Within MACE-MPA-0 (machine-learned potential), Ge substituting for Sb (9-fold site) in Pd₆BaSb₄ (P6̄m2) (1-in-12 replacement) is found to have a ΔE_sub of 0.13 eV.